Compound; Symmetry; Theory; Remark; Bulk modulus B_0 [GPa]
MgCd2Zn3Te6; Cm; PBEsol; -; 44
CoPtSi4; R-3m; PET-OMat-S (machine-learned potential); -; 163
LaIrNi; P-6m2; PBEsol; -; 125
MgCdSnSe2S; Cm; PET-OMat-S (machine-learned potential); -; 57
Cd2YSnN; P4/mmm; PET-OMat-S (machine-learned potential); -; 70
ScInAl2N4; R-3m; PBEsol; -; 224
MgCdZnTeSe2; C2; HSE06; -; 49
IrNiSi4; R-3m; HSE06; -; 183
In2Al2PSb2As; C2; PET-OMAD-S (machine-learned potential); -; 56
Sr2MgZn; P4mm; PET-OMAD-S (machine-learned potential); -; 20
MgRhZn; Pm; PET-MAD-S 1.6 (machine-learned potential); doubtful; 113
Al2Cu3Ge; R-3m; PET-OMat-S (machine-learned potential); -; 98